Computed values

We ran r2SCAN+rVV10 on AlRh₂Mg₂ in P4/mbm and found that its density of states within about 0.2 eV of the Fermi energy is 0.248 states/eV per atom.
When a (100)-oriented surface of PdMg₂ in I4/mcm (12.6 Å thick layer) is calculated with DFT (LDA) (remark: doubtful), the density of states within about 0.2 eV of the Fermi energy is 0.470 states/eV per atom.
When a neutral P-on-Al antisite (site 1 of 2) in Ga3Al3PAs5 in Pmm2 (24-atom cell, from the pure elements) is calculated with DFT (r2SCAN), the formation energy is 3.2 eV.
We ran hybrid DFT (HSE06) on AlInAuCuTe₄ in I4̄ and found that its theoretical band gap is 0.8 eV.
When Cu₅Pd₄ in Immm is calculated with DFT (PBEsol), the average volume per atom is 13 Å3/atom.
When the (110) surface of Co2CuAl3 in P4/mmm (8.0 Å film) is calculated with SOGGA, the density of states within about 0.2 eV of the Fermi energy is 0.616 states/eV per atom.
We ran PET-OMat-S+D3(BJ) (machine-learned potential) on KInSbH in R3m and found that its lowest zone-center optical phonon frequency (negative if imaginary) is 79.62 cm-1.
We ran r2SCAN+D3(BJ) on Hg₂MgO₃ in P1 and found that its hole effective mass (harmonic mean over directions) is 1.613 m_e.
When Mn₂Ti₃Zr in P4/mmm is calculated with MVS, the density of states within about 0.4 eV of the Fermi energy is 1.141 states/eV per atom.
We ran N12 on a (110)-oriented surface of WLuBa₂O₆ in Fm3̄m (11.7 Å thick layer) (remark: doubtful: it includes the strain energy of another functional's geometry) and found that its surface energy per unit area is 1.2 J/m2.
In experiments on Sr (fcc, Fm-3m), the band gap is 0 eV (a metal, no gap). We ran r2SCAN+rVV10 on body-centered cubic Sr and found that its theoretical band gap is 0.0 eV.
We ran DFT (PBEsol) on V substituting for Cr in CrCuAl2 in P4/mmm (1 in 8) and found that its substitution energy is -0.3 eV.